Calculated properties

| Crystal | Symmetry | Case | Theory | Result |
|---|---|---|---|---|
| Bi2CdInRb | P2/m | - | r2SCAN+rVV10 | density 6.72 g/cm³; energy above competing phases 10 meV/atom; cohesive energy 2.26 eV/atom; states at Fermi level 0.09 per eV per atom |
| BeLiP | P4/nmm | - | DFT (r2SCAN) | bulk modulus 65 GPa |
| NSc4 | Cmce | - | DFT (r2SCAN) | largest atomic moment 0.27 μB; magnetisation 0.35 T; size of the spin polarisation at Fermi level 55 %; lead of parallel spins over the best other order 19 meV per magnetic atom |
| Ag3ScTe5Zr | P-1 | - | r2SCAN+rVV10 | volume 26.7 Å³/atom |
| YInW2N6 | Pbcn | - | DFT (r2SCAN) | formation energy -0.72 eV/atom |
| Ni9Sn | P4/mmm | double counting: fixed, bands: pbesol, kelvin: 600 | PBEsol+DMFT at 600 K with a fixed double counting | magnetic ions' share of the states at the poorer edge of the gap by DMFT, taken as 0 if there is no gap or a wide band sets it 0.00 % |
| Mn3Se5Si | P21/c | - | r2SCAN+rVV10 | volume 22.9 Å³/atom |
| CrN2Sr | I-42d | - | hybrid DFT (HSE06) | calculated band gap 0.14 eV |
| FeKO2 | Pna21 | - | hybrid DFT (HSE06) | magnetic moment 0.00 μB/atom |
| F7FeRe | Fmmm | - | r2SCAN+U+rVV10 | calculated band gap 0.31 eV |
| O5Ru2 | C2/m | - | r2SCAN+rVV10 | largest atomic moment 1.19 μB; magnetisation 0.30 T; size of the spin polarisation at Fermi level 71 %; lead of parallel spins over the best other order 13.9 meV per magnetic atom |
| B2FeO6Ti | C2/c | - | r2SCAN+U | density 4.33 g/cm³; energy above competing phases 114 meV/atom |